DFT results

trigonal Ta2W9Mo [P-3m1, No. 164] by DFT (r2SCAN) => electronic density of states near the Fermi level (within about 0.4 eV) 0.364 states/eV per atom
monoclinic V3WCo4Ge4 [Pm, No. 6] by AM05 => electronic density of states near the Fermi level (within about 0.4 eV) 0.887 states/eV per atom
monoclinic MgZrGa6 [C2/m, No. 12], ordered P4/mmm structure by hybrid DFT (HSE06) => electronic density of states near the Fermi level (within about 0.4 eV) 0.338 states/eV per atom
orthorhombic Al4NP2Sb [Amm2, No. 38], Pm ordered phase, 62% dissimilar pairs by AM05 => electronic density of states near the Fermi level (within about 0.4 eV) 0.153 states/eV per atom
orthorhombic NiAgCu12Ge2 [Imm2, No. 44], -1.2% equibiaxial strain in (001) by DFT (r2SCAN) => electronic density of states near the Fermi level (within about 0.4 eV) 0.320 states/eV per atom, E_strain 2.786 meV per atom, mean in-plane stress (negative in compression) -2.908 GPa
PtBr2 [Pa-3], on the lattice of PdBr2 by DFT (r2SCAN) => electronic density of states near the Fermi level (within about 0.4 eV) 0.510 states/eV per atom
La2Cu2O5 [Pbam], -2.4% biaxial strain in the (001) plane by DFT (r2SCAN) => electronic density of states near the Fermi level (within about 0.4 eV) 0.235 states/eV per atom, mean in-plane stress (negative in compression) -6.903 GPa
Sc4CoNi3Ga8 [Cm] by r2SCAN+rVV10 => electronic density of states near the Fermi level (within about 0.4 eV) 0.474 states/eV per atom
Sr3Ta2TiO9 [P-3m1] by rev-vdW-DF2 => electronic density of states near the Fermi level (within about 0.4 eV) 0.231 states/eV per atom
monoclinic NbWRu2Ni4Si10 [C2, No. 5], pressurized to 4.5 GPa by M11-L => electronic density of states near the Fermi level (within about 0.4 eV) 0.226 states/eV per atom
trigonal Ge4Si5C3 [P3m1, No. 156], +0.8% equibiaxial strain in (0001) by DFT-PBEsol => electronic density of states near the Fermi level (within about 0.4 eV) 0.148 states/eV per atom, E_strain 1.001 meV per atom, mean in-plane stress (negative in compression) 1.440 GPa
orthorhombic Hg2Sn2AsSb3 [Amm2, No. 38] by DFT-PBEsol => electronic density of states near the Fermi level (within about 0.4 eV) 0.260 states/eV per atom, ΔE relative to the C2 configuration 32.35 meV per atom
Nb2TaVPb4Sb4 [I4mm] by DFT-PBEsol => electronic density of states near the Fermi level (within about 0.4 eV) 0.536 states/eV per atom, spin polarization P close to the Fermi level 12.97 %, highest spin moment of any atom 1.240 μ_B
triclinic Pd4In3Sn3 [P-1, No. 2] by DFT-PBEsol => electronic density of states near the Fermi level (within about 0.4 eV) 0.370 states/eV per atom, ΔE relative to the P2/c configuration 0.766 meV per atom
tetragonal TaNb [I41/amd, No. 141] by DFT-PBEsol => electronic density of states near the Fermi level (within about 0.4 eV) 1.377 states/eV per atom
monoclinic TaNb3N4 [C2/m, No. 12] by DFT-PBEsol => electronic density of states near the Fermi level (within about 0.4 eV) 0.206 states/eV per atom, ΔE relative to the Pmm2 configuration -0.700 meV per atom
orthorhombic Hf2Zr2CrN5 [Immm, No. 71], collinear AFM, moments changing sign from one (001) plane to the next by HISS => electronic density of states near the Fermi level (within about 0.4 eV) 0.221 states/eV per atom, highest spin moment of any atom 3.121 μ_B
hexagonal Sn3InN2 [P63/mmc, No. 194], pressurized to 16 GPa by BEEF-vdW => electronic density of states near the Fermi level (within about 0.4 eV) 0.260 states/eV per atom
trigonal Sn5S7 [P-3m1, No. 164], +1.6% equibiaxial strain in (0001) by rev-vdW-DF2 => electronic density of states near the Fermi level (within about 0.4 eV) 0.414 states/eV per atom, mean in-plane stress (negative in compression) 1.079 GPa
monoclinic Zn2SnAs3 [Cc, No. 9] by DFT-PBEsol => electronic density of states near the Fermi level (within about 0.4 eV) 0.382 states/eV per atom
trigonal Ta2TiSi3C6 [P3m1, No. 156], +3% equibiaxial strain in (11-20) by DFT (LDA) (remark: doubtful: the average over energy may be far from the value at the Fermi level itself, and can even change the other way) => electronic density of states near the Fermi level (within about 0.4 eV) 0.326 states/eV per atom
orthorhombic VSn2 [Fddd, No. 70] by hybrid DFT (HSE06) => electronic density of states near the Fermi level (within about 0.4 eV) 0.489 states/eV per atom
orthorhombic CuInSbO4 [Imma, No. 74] by DFT (r2SCAN) => electronic density of states near the Fermi level (within about 0.4 eV) 0.225 states/eV per atom
Ti5Cu6Al [Immm], +1.6% biaxial strain in the (010) plane by hybrid DFT (HSE06) => electronic density of states near the Fermi level (within about 0.4 eV) 0.456 states/eV per atom, spin polarization P close to the Fermi level -3.83 %, highest spin moment of any atom 1.114 μ_B